Computed values

r2SCAN with HSE06 band edges run on Si2CN4 (Aea2), Ta on Si's site, with chemical potentials relative to the elements of -3.38 eV for Ta and -2.98 eV for Si (remark: the host itself is unstable; the chemical potentials are unsure; an unsure finite-size correction; not checked against measurements) finished: formation energy E_f of the defect with charge -3 for a Fermi level at the top of the valence band = 17.32 eV
RPBE//r2SCAN+rVV10 run on bare GaSb(110) surface, reaction AsH2C(CH3)3(g) → AsH2* + C(CH3)3* (dissociative adsorption; AsH2 goes to the Ga atom and C(CH3)3 to the Sb atom) at two bonded surface atoms (bare Ga and bare Sb), 1.58 nm² surface cell (remark: not checked against measurements) finished: pre-reaction adsorption energy, negative when bound = -0.05 eV, reaction energy with the separated reactants as the zero of energy, to the product = 0.25 eV
DD-PBE0 on HSE06 geometries run on α-quartz germanium oxide, N incorporated on the O sublattice paired with N incorporated on the O sublattice (NO–NO), charge -1, spin 1/2, about C1 symmetry, nucleus: N with 2 Ge at 1.81 Å, part of the defect and with the most spin (remark: this charge is never the stable one) finished: isotropic ¹⁴N hfcc = 30.0 MHz, ¹⁴N dipolar HFCC A_dip (A∥ = A_iso + 2A_dip) = 40.5 MHz, ¹⁴N quadrupole coupling constant e²qQ/h = -4.03 MHz, local spin population from Voronoi analysis = 0.879 electrons
r2SCAN run on zinc-blende GaP (F-43m), vacancy of Ga next to interstitial H, charge -2, C3v symmetry finished: length of the H–P bond at the defect center in a supercell of 64 lattice sites with single-k-point sampling = 1.416 Å, total magnetic moment (spin contribution) = 0 μ_B
harmonic transition-state theory on rev-vdW-DF2 run on the reaction SiF3CH3* → CH3* + SiF3* on Si/Ti-terminated Ti5Si3(0001) (remark: this method missed its lab check on barriers; the program warned about an electronic state) finished: log10(k_1/s⁻¹), forward step, T = 200 °C = 3.1, log10(k_1/s⁻¹), forward step, T = 300 °C = 4.9, log10(k_1/s⁻¹), forward step, T = 400 °C = 6.1, base-10 logarithm of the per-site reverse rate constant in s⁻¹ at 300 °C and unit coverages = -3.9, log10 of the reactive sticking coefficient at 300 °C = -0.5
PBE0-D3(BJ)/SMD//B3LYP-D4 run on the aqueous cleavage of the Si-O bond of Si(OH)2-O in the ring Si(OH)2O(SiH2O)4 (a cluster model of SiO2) by HF2⁻ with NH4⁺, 3 further explicit waters, etchant at 1 mol/L, its parts already together, associative path (remark: this method missed its lab check) finished: Gibbs free energy of association of the separated reactants into the reactant complex at 25 °C = 2.9 kJ mol⁻¹, activation free energy from the separated reactants to the first transition state (Si–F bond formation) at 25 °C = 45.7 kJ mol⁻¹, ΔG of the first intermediate (adduct) vs. separated reactants at 25 °C = 26.3 kJ mol⁻¹, relative free energy at 25 °C of the adduct formed as the second intermediate, with the sum of the isolated reactants set to zero = 33.5 kJ mol⁻¹, ΔG‡ for Si-O bond cleavage via TS3 measured from the separated reactants at 25 °C = 43.5 kJ mol⁻¹, Gibbs free energy of the product complex relative to the separated reactants at 25 °C = 8.9 kJ mol⁻¹
r2SCAN run on GaN (gallium mononitride), N self-interstitial paired with Al incorporated on the Ga sublattice (N_i–Al_Ga), charge +2, C1 symmetry, atom: the defect's Al, with 4 N as neighbours finished: Einstein wavenumber ν̃_E in the stiffest direction with the remaining atoms held fixed = 524 cm^-1, middle principal Einstein frequency of the atom with the rest of the lattice held fixed = 497 cm^-1, ν̃_E (softest axis, all other atoms fixed) = 377 cm^-1
r2SCAN+rVV10 run on polar Pca2₁ phase of HfO2 with 6.25 cat.% La and compensating vacancies on 1.56% of O sites, (111) epitaxial film, +2% biaxial strain, alloy modeled by one Hf30La2O63 SQS, polarization reversal of 32 formula units along the lowest path found without constraints (remark: not checked against measurements) finished: ΔE_sw (switching barrier) = 35.7 meV per formula unit
transition-state theory on r2SCAN+rVV10 run on ZrSiO4 in the amorphous state, reaction Si-O + NH3 → Si-NH2 + H-O of one molecule with one Si-O bond, for one 1.64 Å Si–O bond chosen for a low-energy transition state, attacked Si bonded to 4 O, leaving O bonded to 1 Si and 2 Zr at 100° and 137° to that bond (remark: not checked against measurements; a learned potential made the glass; other bonds change too; may be several orders of magnitude too high; the search is unsure in glasses with a metal; includes the molecule's move from another atom, where it may react more easily; no tunnelling or back reaction) finished: intrinsic rate constant at 25 °C with the molecule in place at the bond (log10 of the value in s⁻¹) = -5.8
optB88-vdW//rev-vdW-DF2 run on the reaction Ta(CH3)3Cl2* → Ta(CH3)3Cl* + Cl* on Al-terminated Al3Ta(110) precovered with 7.2 CH3 per nm², 1.4 nm² cell (remark: the same calculation in rev-vdW-DF2 missed its lab check on clean surfaces' barriers; the layer has a lower arrangement that the search missed; only an estimate, as no saddle converged) finished: forward activation barrier from the adsorbed reactant = 1.73 eV, saddle-point energy with respect to the gaseous reactant = 1.24 eV
rev-vdW-DF2//r2SCAN+rVV10 run on otherwise H-covered Ge(110), reaction AlCl3(g) → AlCl2* + Cl* (dissociative adsorption) at two bonded surface atoms (bare Ge and bare Ge), 1.36 nm² cell (remark: not checked against measurements) finished: pre-reaction adsorption energy, negative when bound = -1.26 eV, reaction energy with the separated reactants as the zero of energy, to the product = -1.02 eV
PBEsol on HSE06 geometries run on baddeleyite-type hafnium dioxide, Si incorporated on the Hf sublattice paired with Al incorporated on the Hf sublattice (SiHf–AlHf), charge 0, spin 1/2, about C1 symmetry, nucleus: O with 4 Hf at 2.14 to 2.32 Å, 2.49 Å from the atom with the most spin (remark: a lower, rearranged state exists) finished: a_iso(¹⁷O) = -12.2 MHz, axial component of the ¹⁷O hyperfine tensor, (A∥ − A_iso)/2 = -8.87 MHz, ¹⁷O quadrupolar coupling constant C_Q = -0.86 MHz, local spin population from Voronoi analysis = 0.054 electrons
r2SCAN run on MgO (magnesium monoxide), N incorporated on the O sublattice paired with F incorporated on the O sublattice (NO–FO), defect charge of 0 (remark: such values missed their lab check) finished: initial-state O 1s BE shift vs. the perfect crystal (avg. of 3 atoms, 3.9 Å from defect center) = 0.15 eV, initial-state O 1s BE shift vs. pristine bulk (one atom, 4.4 Å from defect center) = 0.16 eV
r2SCAN run on O vacancy with added 2 F near the interface of SiO2 on Si0.75Ge0.25(110) strained to Si, 0.3 angstroms inside the SiO2 (amorphous) from interface 1 (remark: one site in one model; not checked against measurements) finished: reaction energy ΔE of passivation by atom exchange with F2 molecules, for a Fermi level in the middle of the Si0.75Ge0.25 band gap (ΔE < 0 if exothermic) = -8.39 eV, passivation reaction energy (negative if exothermic) from 2 HF, releasing H2 (Fermi level at mid-gap of Si0.75Ge0.25) = -2.75 eV
ωB97X-D3(BJ) run on entrance-channel complex of the gas-phase WOF4 + SiH2I2 → WOF3I + SiH2FI exchange reaction, multiplicity: singlet finished: distance between the W and F atoms whose bond is broken in the reaction = 1.87 Å, Mayer bond order of the W–F bond broken in the reaction = 0.94, distance between the Si and I atoms whose bond is broken in the reaction = 2.44 Å, Mayer bond order of the Si–I bond broken in the reaction = 1.04, W–I separation for the bond created by the reaction = 3.15 Å, W–I Mayer BO (bond made in the reaction) = 0.25
HSE06 run on Te on S's site beside a vacancy of S across the layer in free-standing monolayer 2H-MoS2 (remark: not checked against measurements) finished: binding energy for neutral defects (energy cost of separating the pair) = -0.18 eV